First-principles data

COOH* → CO₂* + H* on the Si-terminated NbSi₂(10-12) surface by r2SCAN+rVV10//rev-vdW-DF2 (remark: not checked against measurements; the surface itself rearranges) -> reaction energy with each species adsorbed separately -0.27 eV
the reaction CHC* → C2* + H* on Al/Co-terminated CoAl(110) by optB88-vdW//rev-vdW-DF2 (remark: not checked against measurements; the program warned about an electronic state) -> reaction energy with each species adsorbed separately 0.27 eV
a-SiO₂ slab with 4.1 surface OH per nm², reaction O-[C3H9Si]* + Mo(NMe2)4 → O-Mo(NMe2)3* + [C3H9Si]NMe2 (Mo(NMe2)4 = tetrakis(dimethylamido)molybdenum) at a full inhibitor layer of (dimethylamino)trimethylsilane (bound by SiMe3(NMe2) + H* → SiC3H9* + C2H7N; 2.8 per nm²), 1.45 nm² surface unit cell by optB88-vdW//r2SCAN+rVV10 (remark: not checked against measurements; its electronic state is in doubt; one patch of a glass that a learned potential made; the slab has a lower form) -> reaction energy to the adsorbed products, relative to the separated reactants 1.02 eV
H-passivated Si₀.₇₅Ge₀.₂₅(001)-2×1, except at the reaction site, pseudomorphic to Si with −1.0% in-plane strain, reaction Cl* + H* → HCl(g) (recombinative desorption) at the two atoms of one dimer (Si-Cl and Ge-H), surface cell area 2.36 nm² by r2SCAN+rVV10 (remark: not checked against measurements; one random arrangement of the alloy) -> net reaction energy to the desorbed, separated products 2.66 eV
decomposition of SiCl₂I₂* into SiCl₂I* and I* over Si/Ti-terminated TiSi₂(131) in the C54 phase (lattice constants ordered a < b < c) by RPBE//rev-vdW-DF2 (remark: not checked against measurements; an adsorbate has partly split) -> reaction energy with each species adsorbed separately -1.46 eV
reaction Ru(cymene)(tmm)* → Ru(cyclo[C(CH(CH3)2)CHCHC(CH2)CHCH])(tmm)* + H* on Ru(0001), cymene: p-cymene, tmm: trimethylenemethane by r2SCAN+rVV10//rev-vdW-DF2 (remark: this method puts whole depositions too far uphill) -> reaction energy with each species adsorbed separately -3.60 eV
cyclo[C(CH₂CH₃)(SiI)CHCHCHCH](ad) → C2H5C5H4(ad) + SiI(ad) on NiSi(111) (Ni/Si termination) by optB88-vdW//rev-vdW-DF2 (remark: not checked against measurements) -> reaction energy with each species adsorbed separately -1.00 eV
CCCCC dissociation into CCC and C2 on the Ni-terminated (100) surface of δ-Ni₂Si (lattice axes b < a < c) by r2SCAN+rVV10//rev-vdW-DF2 (remark: not checked against measurements) -> reaction energy with each species adsorbed separately 0.27 eV